First-principles data

Ho₅Si₃B (space group P6₃/mcm)
functional: r2SCAN meta-GGA
plasma energy: 2.30 eV
RMS Fermi velocity: 2.45 ×10⁵ m/s
product of resistivity and mean free path: 24.7 ×10⁻¹⁶ Ω m²
minimum plasma frequency: 1.68 eV
largest principal plasma frequency: 3.19 eV
ρλ product along the best axis: 13.0 ×10⁻¹⁶ Ω m²